Computed values

crystal & space group & system & theory & remark & static dielectric constant & lab value \\
\hline
rock-salt magnesium selenide & - & -4.5% strain along [111], no Poisson relaxation & r2SCAN meta-GGA & - & 14.5 & - \\
Sr5SSe4 & I4/mmm & at 4 GPa & r2SCAN meta-GGA & - & 9.5 & - \\
Be1 Cd1 Se1 Te3 Zn2 & #6 & under 2 GPa & DFT (PBEsol) & doubtful & 10.6 & - \\
Cl2 Cu1 Rb1 & #12 & - & DFT (PBEsol) & - & 3.5 & - \\
Br2 F4 Ge1 Rb2 & #139 & biaxial ε∥ = +1.5%, (100) plane & r2SCAN meta-GGA & - & 4.7 & - \\
SrHfO3 & R-3 & - & r2SCAN meta-GGA & - & 12.5 & SrHfO3 (Pnma): static permittivity 31 (ceramic, at 1 MHz) \\
Mg2Zn3CdSe6 & P1 & - & DFT (PBEsol) & - & 9.1 & - \\
Ca1 O8 Zn7 & #156 & biaxial ε∥ = +2.25%, (10-10) plane & DFT (PBEsol) & doubtful & 10.3 & - \\
Br1 Cd2 Cl1 Cs2 F4 & #107 & - & DFT (PBEsol) & - & 5.9 & - \\
As1 P1 Pd1 Rb2 & #11 & biaxial ε∥ = -2.4%, (001) plane & r2SCAN meta-GGA & doubtful & 10.6 & - \\
Ca1 Cd2 Cs2 Se4 & #12 & - & DFT (PBEsol) & - & 11.4 & - \\
As1 Ba1 Br1 Mg1 & #129 & biaxial ε∥ = -1%, (110) plane & r2SCAN meta-GGA & - & 15.6 & - \\
Bi1 O6 Sb1 Sr1 & #149 & +3% axial strain in the [11-20] direction & DFT (PBEsol) & - & 11.0 & - \\
yttrium niobate & #216 & - & DFT (PBEsol) & - & 4.1 & - \\
Cl6 Cs1 Li2 Rh1 & #148 & - & DFT (PBEsol) & - & 6.1 & - \\
RbKAuAs & Ama2 & - & DFT (PBEsol) & doubtful & 13.1 & - \\